Computed values

compound  space group  system  functional  remark  result
cubic Sc2O3  Ia-3  interstitial Ag  r2SCAN  the spin is unsure; a lower state may be missing; the guest may have taken a host atom's site  no. of unpaired e⁻ (charge -1) 0.0
vanadium(IV) carbide  Fm3̄m  one F atom captured by the V monovacancy, F surrounded by 5 V and 10 C, with matrix C pushed off the regular sites  r²SCAN+rVV10 on rescaled r²SCAN geometries  not checked against measurements; run without spin, though r2SCAN would give the crystal moments; the lone vacancy reconstructs, with host C displaced off the lattice sites  Eb of interstitial F to the vacancy (no ZPE, Eb > 0 for attraction) 3.63 eV; vacancy trap binding energy for the fluorine interstitial (attraction positive, r2SCAN ZPVE included) 3.63 eV
orthorhombic Sb2Se3  Pnma  C on Se's site, on the 4c site with 3 Sb neighbours at a mean 2.87 Å  HSE06  a further charge may be stable  most positive stable charge 4 e; lowest value of q among the stable charge states -2 e
non-crystalline In-Zn oxide of metal composition In:Zn = 5:1  -  O atom (bonded to 3 In and 1 Zn; 3.70 Å from the defect) at an O vacancy (charge +2; the missing O was bonded to 2 In and 2 Zn; nearest metals Zn at 2.3 Å, In at 2.4 Å, In at 2.4 Å, Zn at 2.7 Å and In at 3.8 Å)  r2SCAN  not checked against measurements; a learned potential made the glass; without the cell's charged background, about 0.2 eV higher per unit of positive charge; with the core hole its sign may differ  O 1s XPS binding energy shift (initial-state approximation) referenced to the mean of all O sites in the defect-free film 0.15 eV; initial-state chemical shift of the O 1s XPS binding energy from the same atom's defect-free value -0.17 eV
CoCl2 adsorbed on Al/Co-terminated CoAl(110) precovered with 6.6 Cl per nm²  -  0.91 nm² cell  RPBE//rev-vdW-DF2  the same calculation in rev-vdW-DF2 missed its lab check on clean surfaces; it may split as it lands  ΔE_ads relative to the clean surface (positive = weaker adsorption) 1.13 eV
reaction of HBr with Cd(OH)(H₂O)₂–SeH (model compound for CdSe) that cleaves the Cd–Se linkage in aqueous solution  -  3 additional explicit water molecules, 1 M preassociated etchant, incoming ligand binds to the metal first  LC-ωPBE-D3(BJ)/SMD//B3LYP-D4  this method missed its lab check; the change with temperature is unreliable; the metal has fewer neighbors than in many solids, so may react far more easily than its film; the metal may hold too few waters; ωB97M-V's barriers on metals are below measured ones  common logarithm of the transition-state theory (TST) rate per bond per second with 1 molar pre-associated etchant at 80 °C 5.4
CH₃CH₂I* → CH₂CH₂I* + H* on Ru(0001) precovered with 2.0 CH₂CHCHCH₂/nm²  -  in-plane cell area 1.02 nm²  RPBE//rev-vdW-DF2  the saddle is mainly another motion than the bond's breaking; the clean surface's value is doubtful; further bonds break past the saddle; the top lies below the separated reactants or products  ΔEa,app (covered − clean), with gas-phase reference states 0.33 eV
gallium mononitride  -  point defect Beᵢ, charge +2, C3v symmetry, local vibrational mode: the 3rd highest of 3, 2-fold degenerate, in a phonon gap  r2SCAN  -  fractional contribution to the mode's kinetic energy from the largest contributor of 3 nitrogen atoms 1.68 Å from the defect's beryllium 0.22; proportion of the vibrational mode's kinetic energy carried by an N neighbour 1.68 Å away from the Be of the defect (2nd greatest share of 3 such neighbours) 0.22; fraction of the mode's kinetic energy on an N atom 1.68 Å from the defect's Be (3rd largest fraction among 3 such atoms) 0.22; fraction of the mode's kinetic energy localized on the defect's Be atom 0.15; squared amplitude of the normalised mass-weighted eigenvector on a Ga atom 2.26 Å from the defect Be, larger of 2 such values 0.03; kinetic energy fraction of the mode localized on the smaller contributor of the 2 Ga neighbors at 2.26 Å from the defect Be 0.03